With RPBE on r2SCAN geometries, we obtain for shear displacement of 1/2[11-1] across the (112) slip plane in Ta (Im-3m) (remark: not checked against measurements) an unstable stacking energy, atoms relaxed only perpendicular to the fault plane of 810 mJ/m².